## monoclinic Ca-Mg-Ag compound Ca3Mg2Ag in C2/m, #12
r²SCAN+rVV10 results
density of states within about 0.4 eV of the Fermi level: 0.735 states/eV per atom